crystal  system  functional  remark  result
O-deficient site (V_O) with 2 F added, close to the a-SiO<sub>2</sub>/a-InGaZnO<sub>4</sub> interface  depth in a-InGaZnO<sub>4</sub> = 2.2 Å, relative to interface 2  DFT-r2SCAN  one site in one model; the defect moves or rebonds away from this site; an unsure charge correction; a lower structure may be missing; not checked against measurements  energy released on binding 2 free F atoms, for E<sub>F</sub> = E<sub>VBM</sub> of amorphous InGaZnO<sub>4</sub> 6.23 eV; E<sub>b</sub> relative to 2 free F atoms (positive if bound), E<sub>F</sub> at midgap of a-InGaZnO<sub>4</sub> 7.74 eV; binding energy against dissociation into 2 free F atoms (positive = bound), at E<sub>F</sub> = E<sub>C</sub> of amorphous InGaZnO<sub>4</sub> 9.25 eV
O-deficient site (V_O) with 2 F added, close to the a-Al<sub>2</sub>O<sub>3</sub>/a-InGaZnO<sub>4</sub> interface  depth in a-Al<sub>2</sub>O<sub>3</sub> = 5.1 Å, relative to interface 2  DFT-HSE06  one site in one model; not checked against measurements  energy required to remove 2 F as free atoms, with the charge staying at 0 10.79 eV
V_O–2F complex near the a-Al<sub>2</sub>O<sub>3</sub>/bixbyite In<sub>2</sub>O<sub>3</sub>(001) interface  depth in a-Al<sub>2</sub>O<sub>3</sub> = 0.1 Å, relative to interface 1  DFT-r2SCAN  one site in one model; a nearby site is lower; a lower state of another sort isn't counted; a lower structure may be missing; not checked against measurements  binding energy (positive if bound) relative to 2 free F atoms (Fermi level at the VBM of bixbyite In2O3) 6.05 eV; binding energy (positive if bound) relative to 2 free F atoms (Fermi level at mid-gap of bixbyite In2O3) 7.72 eV; binding energy (positive if bound) relative to 2 free F atoms (Fermi level at the CBM of bixbyite In2O3) 9.39 eV
O-deficient site (V_O) with 2 F added, close to the a-Al<sub>2</sub>O<sub>3</sub>/a-InGaZn<sub>4</sub>O<sub>7</sub> interface  depth in a-Al<sub>2</sub>O<sub>3</sub> = 0.1 Å, relative to interface 1  DFT-HSE06  one site in one model; not checked against measurements  energy required to remove 2 F as free atoms, with the charge staying at 0 10.80 eV
O-deficient site (V_O) with 2 F added, close to the a-HfO<sub>2</sub>/a-In<sub>3</sub>GaZn<sub>2</sub>O<sub>8</sub> interface  depth in a-HfO<sub>2</sub> = 0.0 Å, relative to interface 2  DFT-HSE06  one site in one model; not checked against measurements  energy required to remove 2 F as free atoms, with the charge staying at 0 10.11 eV
an O vacancy with added 2 F near the interface of amorphous HfO2 on amorphous In2O3  1.0 Å into the amorphous HfO2 from interface 1  HISS  one site in one model; a lower structure may be missing; not checked against measurements  energy released on binding 2 free F atoms, for E<sub>F</sub> = E<sub>VBM</sub> of amorphous In<sub>2</sub>O<sub>3</sub> 4.01 eV; E<sub>b</sub> relative to 2 free F atoms (positive if bound), E<sub>F</sub> at midgap of a-In<sub>2</sub>O<sub>3</sub> 6.97 eV; binding energy against dissociation into 2 free F atoms (positive = bound), at E<sub>F</sub> = E<sub>C</sub> of amorphous In<sub>2</sub>O<sub>3</sub> 9.93 eV
O-deficient site (V_O) with 2 F added, close to the a-HfO<sub>2</sub>/a-InGa<sub>3</sub>Zn<sub>2</sub>O<sub>8</sub> interface  depth in a-HfO<sub>2</sub> = 2.0 Å, relative to interface 1  DFT-r2SCAN  one site in one model; includes a wider rearrangement of the stack; a lower structure may be missing; not checked against measurements  energy required to remove 2 F as free atoms, with the charge staying at +2 5.94 eV; energy released on binding 2 free F atoms, for E<sub>F</sub> = E<sub>VBM</sub> of amorphous InGa<sub>3</sub>Zn<sub>2</sub>O<sub>8</sub> 5.94 eV; E<sub>b</sub> relative to 2 free F atoms (positive if bound), E<sub>F</sub> at midgap of a-InGa<sub>3</sub>Zn<sub>2</sub>O<sub>8</sub> 6.10 eV; binding energy against dissociation into 2 free F atoms (positive = bound), at E<sub>F</sub> = E<sub>C</sub> of amorphous InGa<sub>3</sub>Zn<sub>2</sub>O<sub>8</sub> 7.81 eV
O-deficient site (V_O) with 2 F added, close to the a-HfO<sub>2</sub>/a-InGaZnO<sub>4</sub> interface  depth in a-InGaZnO<sub>4</sub> = 2.4 Å, relative to interface 1  DFT-HSE06  one site in one model; includes a wider rearrangement of the stack; not checked against measurements  energy required to remove 2 F as free atoms, with the charge staying at 0 8.87 eV
O-deficient site (V_O) with 2 F added, close to the a-Al<sub>2</sub>O<sub>3</sub>/a-In<sub>3</sub>GaZn<sub>2</sub>O<sub>8</sub> interface  depth in a-Al<sub>2</sub>O<sub>3</sub> = 5.2 Å, relative to interface 1  DFT-r2SCAN  one site in one model; a nearby site is lower; a lower state of another sort isn't counted; a lower structure may be missing; not checked against measurements  energy released on binding 2 free F atoms, for E<sub>F</sub> = E<sub>VBM</sub> of amorphous In<sub>3</sub>GaZn<sub>2</sub>O<sub>8</sub> 7.31 eV; E<sub>b</sub> relative to 2 free F atoms (positive if bound), E<sub>F</sub> at midgap of a-In<sub>3</sub>GaZn<sub>2</sub>O<sub>8</sub> 8.49 eV; binding energy against dissociation into 2 free F atoms (positive = bound), at E<sub>F</sub> = E<sub>C</sub> of amorphous In<sub>3</sub>GaZn<sub>2</sub>O<sub>8</sub> 9.67 eV
an O vacancy with added 2 F near the interface of amorphous HfO2 on monolayer WSe2  2.0 Å into the amorphous HfO2 from interface 1  HSE06+D3(BJ)  one site in one model; the defect moves or rebonds away from this site; includes a wider rearrangement of the stack; a lower structure may be missing; not checked against measurements  binding energy (positive if bound) relative to 2 free F atoms (Fermi level at the VBM of monolayer WSe2) 9.26 eV; binding energy (positive if bound) relative to 2 free F atoms (Fermi level at mid-gap of monolayer WSe2) 11.01 eV; binding energy (positive if bound) relative to 2 free F atoms (Fermi level at the CBM of monolayer WSe2) 12.76 eV